First-principles data

A (011̄5)-oriented surface of 3R-FeCuO₂ (terminated by half a plane of Cu over O) was studied in r²SCAN+U, where its empty surface state depth below E_C equals 0.16 eV and its average surface stress (f_xx + f_yy)/2 (positive in tension) equals 1.0 N/m.
Within r²SCAN+U, the (001) surface of NaDyNiWO6 [P21] (ending in half a plane of Na2O2 over 2 O) (remark: 4f levels left out) is found to have an empty surface state depth below E_C of 0.23 eV and an average surface stress (f_xx + f_yy)/2 (positive in tension) of 1.5 N/m.
A (010)-oriented surface of Al₂CuSi₂O₇F₂ [Pnma] (terminated by F over Al) was studied in r2SCAN meta-GGA, where its empty surface state depth below E_C equals 0.11 eV and its average surface stress (f_xx + f_yy)/2 (positive in tension) equals -0.3 N/m.
Within r2SCAN meta-GGA, a (110)-oriented surface of c-Hf₃N₄ (terminated by half a plane of Hf over HfN) is found to have an empty surface state depth below E_C of 0.37 eV and an average surface stress (f_xx + f_yy)/2 (positive in tension) of -2.6 N/m.
The (10-12) surface of MgBe2N2 [P-3m1] (ending in N over Be) was studied in r2SCAN meta-GGA, where its empty surface state depth below E_C equals 1.23 eV and its average surface stress (f_xx + f_yy)/2 (positive in tension) equals 1.9 N/m.
Within r²SCAN+U, a (001)-oriented surface of NiLaB₃O₇ [Cmme] (terminated by half a plane of B over 2 B and 5 O) is found to have an empty surface state depth below E_C of 1.30 eV and an average surface stress (f_xx + f_yy)/2 (positive in tension) of 3.6 N/m.
Within r2SCAN meta-GGA, a (100)-oriented surface of ordered Hf₀.₅Ti₀.₅O₂ [I4₁md] (terminated by O over HfTiO₂) is found to have an empty surface state depth below E_C of 0.11 eV and an average surface stress (f_xx + f_yy)/2 (positive in tension) of 0.9 N/m.
Within r2SCAN meta-GGA, a (010)-oriented surface of MgBa₄Si₂N₆ [Fddd] (terminated by N over Ba₄MgSi₂N₄) is found to have an empty surface state depth below E_C of 1.29 eV and an average surface stress (f_xx + f_yy)/2 (positive in tension) of 0.1 N/m.
A (101)-oriented surface of TaBO₄ [I4₁/amd] (terminated by BO over O) was studied in r2SCAN meta-GGA, where its empty surface state depth below E_C equals 0.32 eV and its average surface stress (f_xx + f_yy)/2 (positive in tension) equals 3.5 N/m.
A (010)-oriented surface of MnSrO₃ [C222₁] (terminated by half a plane of Sr₂O₂ over 2 O) was studied in r²SCAN+U, where its empty surface state depth below E_C equals 0.33 eV and its average surface stress (f_xx + f_yy)/2 (positive in tension) equals 0.2 N/m.
A (112̄0)-oriented surface of SrBaNF [R3m] (terminated by SrBaNF over SrBaNF) was studied in r2SCAN meta-GGA, where its empty surface state depth below E_C equals 1.28 eV and its average surface stress (f_xx + f_yy)/2 (positive in tension) equals -0.5 N/m.
A (121)-oriented surface of olivine Mn₂GeS₄ (terminated by S over 2 S) was studied in r2SCAN meta-GGA, where its empty surface state depth below E_C equals 0.93 eV and its average surface stress (f_xx + f_yy)/2 (positive in tension) equals 1.3 N/m.
Within r2SCAN meta-GGA, the (010) surface of Na2Cu2Si4O11 [P-1] (ending in Na over O and Si) is found to have an empty surface state depth below E_C of 0.63 eV and an average surface stress (f_xx + f_yy)/2 (positive in tension) of 0.7 N/m.
Within r2SCAN meta-GGA, a (010)-oriented surface of SnBeAsP [Cc] (terminated by P over Be) is found to have an empty surface state depth below E_C of 0.40 eV and an average surface stress (f_xx + f_yy)/2 (positive in tension) of 0.5 N/m.
Within r2SCAN meta-GGA, a (110)-oriented surface of chalcopyrite MgSiP₂ [I4̄2d] (terminated by P over MgSi) is found to have an empty surface state depth below E_C of 0.21 eV and an average surface stress (f_xx + f_yy)/2 (positive in tension) of 0.9 N/m.
Within r²SCAN+rVV10, a (001)-oriented surface of SnSO₄ [P1̄] (terminated by half a plane of O over S) is found to have an empty surface state depth below E_C of 0.45 eV and an average surface stress (f_xx + f_yy)/2 (positive in tension) of 0.6 N/m.